Calculated properties

## MgTiRuRh [F-43m]
DFT (r2SCAN) results
nearest-neighbour Mg–Rh distance: 2.66 Å
nearest-neighbour Mg–Ru distance: 2.66 Å
nearest-neighbour Ti–Ru distance: 2.66 Å

## Ba2Pb(OH)6 [R-3, No. 148]
r2SCAN+rVV10 results
nearest-neighbour O–H distance: 0.98 Å
nearest-neighbour Pb–O distance: 2.55 Å
nearest-neighbour Ba–O distance: 2.68 Å

## VMoAs4 [Cm, No. 8]
DFT (r2SCAN) results
first-neighbor distance r(As–As): 2.44 Å
nearest-neighbour V–As distance: 2.53 Å
nearest-neighbour Mo–As distance: 2.58 Å

## Mg2Ir3PdSi4 [P-4m2]
DFT (r2SCAN) results
nearest-neighbour Ir–Si distance: 2.35 Å
nearest-neighbour Pd–Si distance: 2.40 Å
nearest-neighbour Mg–Ir distance: 2.99 Å

## Ta5Mo4 [I4/mmm]
DFT (r2SCAN) results
first-neighbor distance r(Mo–Mo): 2.75 Å
nearest-neighbour Ta–Mo distance: 2.75 Å

## ScHfZrIn [P4/nmm, No. 129]
DFT (r2SCAN) results
first-neighbor distance r(Hf–Hf): 3.09 Å
first-neighbor distance r(Sc–Sc): 3.09 Å
nearest-neighbour Zr–In distance: 3.09 Å

## Cs2PaNpSe4 [P2/m, No. 10]
r2SCAN+rVV10 results
nearest-neighbour Pa–Se distance: 2.91 Å
nearest-neighbour Np–Se distance: 2.96 Å
nearest-neighbour Cs–Se distance: 3.55 Å

## CaNi2In3 [Cmcm]
DFT (r2SCAN) results
nearest-neighbour Ni–In distance: 2.60 Å
nearest-neighbour Ca–Ni distance: 3.18 Å

## MgTe [Pm-3n, No. 223]
r2SCAN+rVV10 results
nearest-neighbour Mg–Te distance: 2.80 Å

## Sc5Ga2Al [I4/mcm]
DFT (r2SCAN) results
first-neighbor distance r(Ga–Ga): 2.60 Å
nearest-neighbour Sc–Ga distance: 2.84 Å
nearest-neighbour Sc–Al distance: 3.02 Å

## TlInGe2Cl8 [P-1, No. 2]
r2SCAN+rVV10 results
nearest-neighbour Ge–Cl distance: 2.26 Å
nearest-neighbour In–Cl distance: 2.38 Å
nearest-neighbour Tl–Cl distance: 3.21 Å

## LaScZn10 [Pmmm, No. 47]
DFT (r2SCAN) results
first-neighbor distance r(Zn–Zn): 2.51 Å
nearest-neighbour Sc–Zn distance: 2.89 Å
nearest-neighbour La–Zn distance: 3.12 Å

## Tb3Ni7B2 [P6_3/mmc, No. 194]
DFT (r2SCAN) results
nearest-neighbour Ni–B distance: 2.03 Å
first-neighbor distance r(Ni–Ni): 2.51 Å
nearest-neighbour Tb–Ni distance: 2.90 Å

## HgCdSe2 [P-4m2]
r2SCAN+rVV10 results
nearest-neighbour Cd–Se distance: 2.64 Å
nearest-neighbour Hg–Se distance: 2.66 Å

## La5Ag2Sb [I4/mcm, No. 140]
DFT (r2SCAN) results
first-neighbor distance r(Ag–Ag): 3.16 Å
nearest-neighbour La–Ag distance: 3.20 Å
nearest-neighbour La–Sb distance: 3.36 Å

## Sr2MgAg3In4 [P-4m2, No. 115]
DFT (r2SCAN) results
nearest-neighbour Ag–In distance: 2.74 Å
nearest-neighbour Mg–In distance: 2.87 Å
nearest-neighbour Sr–Ag distance: 3.50 Å

## C7H5BrClNO2 [P1, No. 1]
r2SCAN+rVV10 results
nearest-neighbour C–H distance: 1.08 Å
nearest-neighbour C–O distance: 1.21 Å
nearest-neighbour C–N distance: 1.32 Å
first-neighbor distance r(C–C): 1.38 Å
nearest-neighbour C–Cl distance: 1.73 Å
nearest-neighbour C–Br distance: 1.89 Å

## C15HF11N2O2 [Cmc21]
r2SCAN+rVV10 results
nearest-neighbour C–H distance: 1.09 Å
nearest-neighbour C–O distance: 1.20 Å
nearest-neighbour C–F distance: 1.33 Å
nearest-neighbour C–N distance: 1.37 Å
first-neighbor distance r(C–C): 1.38 Å

## RbLaMgCl6 [P-31c, No. 163]
r2SCAN+rVV10 results
nearest-neighbour Mg–Cl distance: 2.52 Å
nearest-neighbour La–Cl distance: 2.79 Å
nearest-neighbour Rb–Cl distance: 3.23 Å

## C30H30N2O16Tm2 [P-1, No. 2]
r2SCAN+rVV10 results
nearest-neighbour H–O distance: 0.98 Å
nearest-neighbour H–C distance: 1.08 Å
nearest-neighbour C–O distance: 1.25 Å
nearest-neighbour N–C distance: 1.32 Å
first-neighbor distance r(C–C): 1.38 Å
nearest-neighbour Tm–O distance: 2.27 Å

## Hf2ZrNiPd3As4 [Pm, No. 6]
DFT (r2SCAN) results
nearest-neighbour Ni–As distance: 2.40 Å
nearest-neighbour Pd–As distance: 2.47 Å
nearest-neighbour Hf–As distance: 2.63 Å
nearest-neighbour Zr–As distance: 2.75 Å

## C22H32N2NiO10 [P1, No. 1]
r2SCAN+rVV10 results
nearest-neighbour H–O distance: 0.98 Å
nearest-neighbour H–C distance: 1.08 Å
nearest-neighbour C–O distance: 1.25 Å
first-neighbor distance r(C–C): 1.38 Å
nearest-neighbour N–C distance: 1.47 Å
nearest-neighbour Ni–O distance: 2.04 Å

## C6H12Cl2MnN4O2 [P2_1/c, No. 14]
r2SCAN+rVV10 results
nearest-neighbour O–H distance: 0.98 Å
nearest-neighbour N–H distance: 1.02 Å
nearest-neighbour C–H distance: 1.08 Å
nearest-neighbour C–N distance: 1.32 Å
nearest-neighbour H–Cl distance: 2.16 Å
nearest-neighbour Mn–N distance: 2.19 Å

## Na2ThSnSe4 [P2/m, No. 10]
r2SCAN+rVV10 results
nearest-neighbour Th–Se distance: 2.88 Å
nearest-neighbour Na–Se distance: 2.99 Å
nearest-neighbour Sn–Se distance: 2.99 Å